{"compound": "m-HfO2 (-101) slab in vacuum (P21/c, 8 cation layers)", "system": "H2O adsorbed on both faces, 5 per 35 Å² on each", "method": "r2SCAN+rVV10", "remark": "not checked against measurements; some molecules are loosely bound and turn easily; sensitive to the arrangement of H", "mean Bader charge of H2O bound to no cations (at the face with the lower vacuum level) [e]": 0.00, "average bond length of 1-fold cation-coordinated H2O at the termination with the lower vacuum level [Å]": 2.26, "average Bader charge of H2O bonded to 1 cation on the surface with the lower vacuum level [e]": 0.00}
{"compound": "slab model of the orthorhombic Pca21 Hf0.5Zr0.5O2 (010) surface (free-standing, 6 cation layers)", "system": "polarization along the c axis, alternating Hf/Zr layers, coverage of 3 H2O per 27 Å² on each surface", "method": "r2SCAN+rVV10", "remark": "not checked against measurements", "average Bader charge of surface H2O not bonded to any cation [e]": -0.01}